First-principles data

Formula & Space group & System & Functional & Remark & Result \\
\hline
Pd2Ni & - & (001)-oriented film, approx. thickness: 12 Å, orientation: {110} (parent cubic basis) & DFT (PBEsol) & - & density of states within about 0.2 eV of the Fermi energy 1.688 states/eV per atom; spin polarization around the Fermi energy -73.99 %; largest atomic spin magnetic moment 0.943 Bohr magnetons \\
(010) RbCaBrI2 surface & P2_1/m & 4.6 Å slab & PBEsol+D3(BJ) & doubtful: it includes the strain energy of another functional's geometry & E_surf 0.29 J/m2 \\
BaSI & C2/m & - & SOGGA & - & calculated VBM–CBM gap 1.48 eV \\
SrAl2As2 & P63/mmc & - & GW (G0W0@r²SCAN) & - & calculated direct gap E_g,dir 1.570 eV \\
Fe2Co2Ni & R3m & (11-20) surface, 4.9 Å film & AM05 & - & magnetic moment 1.95 μB per atom \\
NbV2Mo & P4/mmm & - & PET-OMAD-S (machine-learned potential) & - & K_0 179 GPa \\
SrSn5 & Immm & (010) surface, 6.9 Å film & DFT (PBEsol) & - & calculated VBM–CBM gap 0.00 eV \\
(010) MgHgZnTe3 surface & Cm & 6.7 Å slab & DFT (PBEsol) & - & electron affinity χ 3.65 eV \\